Compound  Space group  System  Method  p-projected spin magnetization within the atom's PAW sphere [electrons]
alpha-quartz silicon dioxide  P3₂21  carbon–tin defect pair (CSi–SnSi), charge +1, spin 1/2, about C1 symmetry, nucleus: O with 1 Si at 1.67 Å, with the most spin  HSE06 hybrid DFT  0.720
monoclinic hafnium dioxide  P2₁/c  carbon in an interstitial position (Cᵢ), charge +1, spin 1/2, about C1 symmetry, nucleus: O with 4 Hf at 2.08 to 2.24 Å, 2.54 Å from the atom with the most spin  HSE06 hybrid DFT  0.014